- Cs2La2TeSe3 [P3m1]: WC (remark: doubtful: it includes the strain energy of another functional's geometry) formation energy -1.71 eV/atom
- Ag2HfSeO6 [Fm-3m], on the lattice of Ag2HfTeO6: GW (G0W0@HSE06) calculated Eg 2.66 eV
- Sr2LiO2I [R-3m]: PBEsol orientationally averaged effective hole mass (harmonic average) 0.604 m_0, Voigt–Reuss–Hill shear modulus 18.81 GPa, Young's modulus (Voigt–Reuss–Hill average) 49.97 GPa, C11 86.05 GPa, C12 36.03 GPa
- In3AlP3As [P3m1], -1.5% biaxial strain in the (0001) plane: HSE06 strain perpendicular to the (0001) plane 0.794 %